First-principles data

Cs2NaRhH6 (P-3m1)
functional: r2SCAN+SOC
valence spin splitting: 0.00 meV
valence spin splitting coefficient α: 0.00 eV Å
conduction spin splitting: 0.00 meV
conduction spin splitting coefficient α: 0.00 eV Å

AgCu2LiO2 (Ibam)
functional: r2SCAN
mean Bader charge (Li): 0.90 e
mean Bader charge (Ag): 0.38 e
mean Bader charge (Cu): 0.56 e
mean Bader charge (O): -1.20 e

AuGa7La2 (P4mm)
functional: r2SCAN
bulk modulus: 80 GPa

CrF5Sr (P2_12_12_1)
functional: r2SCAN+U shifted to the HSE06 gap
refractive index at 589 nm (along a): 1.53
refractive index at 589 nm (along b): 1.53
refractive index at 589 nm (along c): 1.54

Ag2LaSc2Sn2 (R-3m)
functional: r2SCAN
resistivity times mean free path along worst axis: 29.2 ×10⁻¹⁶ Ω m²

Mg14TiZn (P-6m2)
functional: r2SCAN
mean Bader basin volume (Mg): 16.6 Å³
mean Bader basin volume (Ti): 66.8 Å³
mean Bader basin volume (Zn): 41.4 Å³

IrTi (P4/mmm)
functional: r2SCAN
states at the Fermi level: 0.93 per eV per atom

Ir2La6Se3Te (C2/m)
functional: r2SCAN+rVV10
field gradient Vzz (Te): 2.72 ×10²¹ V/m²
field gradient's asymmetry (Te): 0.43

CuS3Sb (R-3)
functional: r2SCAN+rVV10
distance to the next valence band: 0.00 eV

Ba3CaTiWO9 (P63mc)
functional: r2SCAN
mean Bader charge (Ba): 1.62 e
mean Bader charge (Ca): 1.58 e
mean Bader charge (Ti): 2.24 e
mean Bader charge (W): 3.09 e
mean Bader charge (O): -1.31 e

AgTa2Te4 (Pm)
functional: r2SCAN+rVV10
elastic constant (C11): 137 GPa
elastic constant (C12): 29.8 GPa
elastic constant (C13): 38.3 GPa
elastic constant (C22): 91.0 GPa
elastic constant (C23): 47.8 GPa
elastic constant (C33): 85.7 GPa

La2RhSn8 (P4/mmm)
functional: r2SCAN
interband ε2 (0.5 eV): 105
interband ε2 (0.75 eV): 73
interband ε2 (1 eV): 80
interband ε2 (1.25 eV): 58
interband ε2 (1.5 eV): 41
interband ε2 (2 eV): 26

B2Ga2K2O7 (P321)
functional: r2SCAN
field gradient Vzz (B): 2.63 ×10²¹ V/m²
field gradient's asymmetry (B): 0.01
quadrupole coupling size (B): 2.58 MHz
highest NQR line (B): 1.29 MHz

Co3FeO12Sr6 (C2)
functional: r2SCAN+U
electron effective mass: 21.00 m_e

Mg2Nb2NiO8 (C2/c)
functional: r2SCAN+U
effective density of valence states at 300 K: 1.2e+20 per cm³
distance to the next valence band of its spin: 0.10 eV
distance to the valence top of the other spin: 0.38 eV

Na8SnP4 (Fd-3m)
functional: r2SCAN
electrons per atom (filled shells, Sn 5s): 1.2
band centre from the valence band top (filled shells, Sn 5s): -7.80 eV
electrons per atom (filled shells, Sn 5p): 2.5
electrons per atom (filled shells, P 3p): 4.5
band centre from the valence band top (filled shells, P 3p): -1.07 eV